Simulation summary

We ran rev-vdW-DF2//r2SCAN+rVV10 on the reaction MoO2Cl2 → MoO2Cl* + Cl* at a full inhibitor layer of bis(dimethylamino)dimethylsilane (bound by SiMe2(NMe2)2 → SiC6H17N2* + ½ H2; 1.9 per nm²) on clean (0001) facet of Ru (cell footprint 1.57 nm²) (remark: not checked against measurements; the inhibitors move aside, over an unknown barrier; the top may be a constrained point on the way into the layer) and found that its ΔE‡ relative to the separated reactants is -0.49 eV.

We ran rev-vdW-DF2//r2SCAN+rVV10 on the reaction NH2* + FC6H4NH2 → C6H5FN* + NH3 on amorphous Si3N4 film surface with NH2 and NH site densities of 4.3 and 4.3 nm⁻², respectively (cell footprint 1.16 nm²) (remark: r2SCAN+rVV10 missed its lab check on barriers; its edge-sharing tetrahedra may be unusually reactive; one patch of a glass that a learned potential made; the slab has a lower form) and found that its ΔE‡ relative to the separated reactants is 0.87 eV.

When the reaction O-H* + HfCp(NMe2)3 → O-Hf(C5H5)(NMe2)2* + HNMe2 (HfCp(NMe2)3 = (cyclopentadienyl)tris(dimethylamido)hafnium) at a full inhibitor layer of pivalic acid (bound by tBuCOOH + OH* → C5H9O2* + H2O; 2.8 per nm²), less one molecule per cell, on a-SiO2 slab with 4.1 surface OH per nm² (cell footprint 1.45 nm²) is calculated with optB88-vdW//r2SCAN+rVV10 (remark: not checked against measurements; an unconfirmed saddle; one patch of a glass that a learned potential made; the slab has a lower form), the ΔE‡ relative to the separated reactants is -0.65 eV, the E_a from the adsorbed state is 0.74 eV and the E_TS(inhibited) − E_TS(uninhibited), each at its best site is 1.26 eV.

We ran optB88-vdW//r2SCAN+rVV10 on the reaction Hf(OiPr)4 → Hf(OiPr)3* + OiPr* (Hf(OiPr)4 = tetraisopropoxohafnium) at a full inhibitor layer of bis(dimethylamino)dimethylsilane (bound by SiMe2(NMe2)2 → SiC4H12N* + C2H6N*; 1.3 per nm²) on clean (110) facet of W (cell footprint 1.48 nm²) (remark: not checked against measurements; from a constrained structure, not a true saddle; the inhibitors move aside, over an unknown barrier) and found that its ΔE‡ relative to the separated reactants is 1.42 eV, its E_a from the adsorbed state is 2.63 eV and its E_TS(inhibited) − E_TS(uninhibited), each at its best site is 4.47 eV.

We ran ωB97M-V//r2SCAN+rVV10 on the reaction O-H* + HfCp(NMe2)3 → O-Hf(C5H5)(NMe2)2* + HNMe2 (HfCp(NMe2)3 = (cyclopentadienyl)tris(dimethylamido)hafnium) at a full inhibitor layer of butyltrihydroxysilane (bound by Si(nBu)(OH)3 + OH* → SiC4H11O3* + H2O; 4.2 per nm²), less one molecule per cell, on a-HfO2 slab with 6.7 surface OH per nm² (cell footprint 1.19 nm²) (remark: not checked against measurements; a lower path may exist; from a constrained structure, not a true saddle; one patch of a glass that a learned potential made; the reference layer relaxed to a lower form) and found that its ΔE‡ relative to the separated reactants is 3.24 eV, its E_a from the adsorbed state is 4.32 eV and its E_TS(inhibited) − E_TS(uninhibited), each at its best site is 5.04 eV.

When the reaction Mo(CO)6 → Mo(CO)5* + CO at a full inhibitor layer of hexanethiol (bound by HexSH + OH* → C6H13S* + H2O; 4.5 per nm²), less one molecule per cell, on a-Al2O3 slab with 7.2 surface OH per nm² (cell footprint 1.11 nm²) is calculated with HSE06-D3(BJ)//r2SCAN+rVV10 (remark: not checked against measurements; from a constrained structure, not a true saddle; one patch of a glass that a learned potential made; the slab has a lower form), the ΔE‡ relative to the separated reactants is 2.07 eV and the E_a from the adsorbed state is 2.65 eV.